| formula | case | theory | remark | result |
|---|---|---|---|---|
| amorphous InGaZnO4 of low density (5.53 g/cm³) | 11 non-hydroxyl O atoms (those within 4 Å of the defect) at interstitial H (charge -1; as a hydroxyl; nearest metals Ga at 2.6 Å, Ga at 2.7 Å, Zn at 2.8 Å, In at 2.9 Å and In at 3.0 Å) | DFT (r2SCAN) | not checked against measurements; a learned potential made the glass; metals trap two of the electrons, and in HSE06 such forms are almost never as stable as charge +1; includes a lasting rearrangement of the glass; without the cell's charged background, about 0.2 eV higher per unit of positive charge | mean O 1s ΔBE (initial state, same atoms, defective minus defect-free) -0.20 eV |
| amorphous SiO2 on β-Ga2O3(-201) | model's 59 O atoms bonded to two Si in the amorphous SiO2 in a stack | PBEsol on HSE06 geometries | atoms' shifts narrowly missed their lab check; one small model of the interface; includes this model's interface dipole | mean initial-state O 1s binding-energy shift (relative to the mean line inside the β-Ga2O3) -0.14 eV; lowest initial-state O 1s binding-energy shift (relative to the mean line inside the β-Ga2O3) -0.62 eV; highest initial-state O 1s binding-energy shift (relative to the mean line inside the β-Ga2O3) 0.36 eV |
| amorphous oxide of In and Zn in the atomic ratio 1:3 | 19 O atoms (those within 4 Å of the defect) at an O vacancy holding one H (charge -1; as H on metal; the missing O was bonded to 1 In and 3 Zn; nearest metals Zn at 1.5 Å, Zn at 2.0 Å, Zn at 2.1 Å, In at 2.1 Å and In at 3.5 Å) | DFT (r2SCAN) | not checked against measurements; a learned potential made the glass; it may ionize in a larger cell; metals trap two of the electrons, and in HSE06 such forms are almost never as stable as charge +1; without the cell's charged background, about 0.2 eV higher per unit of positive charge | mean O 1s ΔBE (initial state, same atoms, defective minus defect-free) -0.07 eV |
| amorphous In-Ga-Zn oxide (In:Ga:Zn = 2:2:1) | 11 O atoms (those within 4 Å of the defect) at interstitial H (charge -1; as H on metal; nearest metals In at 1.9 Å, In at 2.0 Å, Zn at 2.5 Å, Ga at 2.7 Å and Zn at 3.1 Å) | DFT (r2SCAN) | not checked against measurements; a learned potential made the glass; usually not the lowest form at this charge; includes a lasting rearrangement of the glass; without the cell's charged background, about 0.2 eV higher per unit of positive charge | mean O 1s ΔBE (initial state, same atoms, defective minus defect-free) 0.16 eV |
| amorphous oxide of Ga and Zn in the atomic ratio 1:1 | 13 O atoms (those within 4 Å of the defect) at interstitial H (charge -1; as H on metal; nearest metals Zn at 1.7 Å, Zn at 1.8 Å, Ga at 2.5 Å, Zn at 3.1 Å and Ga at 3.3 Å) | DFT (r2SCAN) | not checked against measurements; a learned potential made the glass; usually not the lowest form at this charge; without the cell's charged background, about 0.2 eV higher per unit of positive charge | mean O 1s ΔBE (initial state, same atoms, defective minus defect-free) -0.18 eV |
| amorphous In-Ga-Zn oxide (In:Ga:Zn = 2:1:1) | 19 O atoms (those within 4 Å of the defect) at an O vacancy holding one H (charge -1; as H on metal; the missing O was bonded to 3 In and 1 Zn; nearest metals Ga at 1.6 Å, In at 1.7 Å, In at 2.4 Å, Zn at 3.0 Å and In at 3.6 Å) | DFT (r2SCAN) | not checked against measurements; a learned potential made the glass; metals trap two of the electrons, and in HSE06 such forms are almost never as stable as charge +1; without the cell's charged background, about 0.2 eV higher per unit of positive charge | mean O 1s ΔBE (initial state, same atoms, defective minus defect-free) -0.05 eV |
| amorphous oxide of Ga and Zn in the atomic ratio 1:2 | 14 O atoms (those within 4 Å of the defect) at an O vacancy (charge +2; the missing O was bonded to 1 Ga and 2 Zn; nearest metals Zn at 2.5 Å, Zn at 2.5 Å, Ga at 2.9 Å, Ga at 3.1 Å and Ga at 3.4 Å) | DFT (r2SCAN) | not checked against measurements; a learned potential made the glass; includes a lasting rearrangement of the glass; without the cell's charged background, about 0.2 eV higher per unit of positive charge | mean O 1s ΔBE (initial state, same atoms, defective minus defect-free) 0.08 eV |
| amorphous oxide of Ga and Zn in the atomic ratio 2:1 | 12 O atoms (those within 4 Å of the defect) at an O vacancy holding one H (charge +1; as H on metal; the missing O was bonded to 2 Ga and 1 Zn; nearest metals Ga at 1.8 Å, Zn at 2.2 Å, Ga at 2.8 Å, Ga at 3.1 Å and Ga at 3.3 Å) | DFT (r2SCAN) | not checked against measurements; a learned potential made the glass; without the cell's charged background, about 0.2 eV higher per unit of positive charge | mean O 1s ΔBE (initial state, same atoms, defective minus defect-free) -0.05 eV |
| HfO2/SiO2 on Si(001) (model 2) | model's 4 O atoms bonded to one Hf and one Si in the amorphous SiO2 on the channel's upper face in a stack | PBEsol on HSE06 geometries | atoms' shifts narrowly missed their lab check; one small model of the interface | mean initial-state O 1s chemical shift referenced to the average binding energy in the interior of the amorphous SiO<sub>2</sub> on the upper channel surface -0.65 eV; min. ΔE<sub>B</sub>(O 1s) (initial state, relative to mean E<sub>B</sub> inside amorphous SiO<sub>2</sub> on the channel top surface) -0.86 eV; highest initial-state ΔE<sub>B</sub>(O 1s) relative to the mean E<sub>B</sub> inside the amorphous SiO<sub>2</sub> layer on the upper side of the channel -0.25 eV |
| amorphous In-Ga-Zn oxide (In:Ga:Zn = 1:1:4) | 12 O atoms (those within 4 Å of the defect) at an O vacancy holding one H (charge +1; as H on metal; the missing O was bonded to 1 Ga and 2 Zn; nearest metals Zn at 1.9 Å, Ga at 1.9 Å, Zn at 2.3 Å, Zn at 3.5 Å and In at 3.6 Å) | DFT (r2SCAN) | not checked against measurements; a learned potential made the glass; without the cell's charged background, about 0.2 eV higher per unit of positive charge | mean O 1s ΔBE (initial state, same atoms, defective minus defect-free) 0.15 eV |
| amorphous InGa<sub>3</sub>Zn<sub>2</sub>O<sub>8</sub> with an amorphous HfO<sub>2</sub> overlayer | model's 3 O atoms bonded to two In, one Ga and one Zn in the amorphous InGa3Zn2O8 in a stack | PBEsol on HSE06 geometries | atoms' shifts narrowly missed their lab check; one small model of the interface | avg. initial-state O 1s CLS vs. mean BE in the a-InGa<sub>3</sub>Zn<sub>2</sub>O<sub>8</sub> interior -0.01 eV; lowest initial-state O 1s BE shift with respect to the average line position inside the a-InGa<sub>3</sub>Zn<sub>2</sub>O<sub>8</sub> -0.32 eV; highest initial-state O 1s binding energy shift with respect to the average inside the a-InGa<sub>3</sub>Zn<sub>2</sub>O<sub>8</sub> 0.17 eV |
| amorphous InGaZnO<sub>4</sub> with an amorphous Al<sub>2</sub>O<sub>3</sub> overlayer | model's 5 O atoms bonded to two Ga and one Zn in the amorphous InGaZnO4 in a stack | PBEsol on HSE06 geometries | atoms' shifts narrowly missed their lab check; one small model of the interface | avg. initial-state O 1s CLS vs. mean BE in the a-InGaZnO<sub>4</sub> interior -0.08 eV; lowest initial-state O 1s BE shift with respect to the average line position inside the a-InGaZnO<sub>4</sub> -0.21 eV; highest initial-state O 1s binding energy shift with respect to the average inside the a-InGaZnO<sub>4</sub> 0.04 eV |
| amorphous oxide of In and Zn in the atomic ratio 1:2 | 14 O atoms (those within 4 Å of the defect) at an O vacancy holding one H (charge -1; as H on metal; the missing O was bonded to 4 In; nearest metals In at 1.9 Å, In at 2.2 Å, In at 2.3 Å, In at 2.7 Å and Zn at 2.9 Å) | DFT (r2SCAN) | not checked against measurements; a learned potential made the glass; it may ionize in a larger cell; metals trap two of the electrons, and in HSE06 such forms are almost never as stable as charge +1; without the cell's charged background, about 0.2 eV higher per unit of positive charge | mean O 1s ΔBE (initial state, same atoms, defective minus defect-free) -0.11 eV |
| amorphous multicomponent oxide with In, Ga and Zn cations in a mole ratio of 10:1:1 | 11 non-hydroxyl O atoms (those within 4 Å of the defect) at interstitial H (charge +1; as a hydroxyl; nearest metals In at 2.6 Å, In at 2.7 Å, In at 2.8 Å, Ga at 3.0 Å and In at 3.2 Å) | DFT (r2SCAN) | not checked against measurements; a learned potential made the glass; without the cell's charged background, about 0.2 eV higher per unit of positive charge | mean O 1s ΔBE (initial state, same atoms, defective minus defect-free) 0.13 eV |
| amorphous oxide of In and Ga in the atomic ratio 3:1 | 16 O atoms (those within 4 Å of the defect) at an O vacancy holding two H (charge 0; as two H on metals; the missing O was bonded to 1 In and 2 Ga; nearest metals Ga at 1.8 Å, In at 2.2 Å, Ga at 2.5 Å, Ga at 2.9 Å and Ga at 3.5 Å) | DFT (r2SCAN) | not checked against measurements; a learned potential made the glass | mean O 1s ΔBE (initial state, same atoms, defective minus defect-free) 0.00 eV |
| amorphous multicomponent oxide with In, Ga and Zn cations in a mole ratio of 1:3:6 | 11 O atoms (those within 4 Å of the defect) at an O vacancy (charge 0; the missing O was bonded to 1 Ga and 3 Zn; nearest metals Zn at 1.4 Å, Zn at 1.6 Å, Zn at 2.0 Å, Ga at 2.5 Å and Zn at 2.9 Å) | DFT (r2SCAN) | not checked against measurements; a learned potential made the glass | mean O 1s ΔBE (initial state, same atoms, defective minus defect-free) 0.04 eV |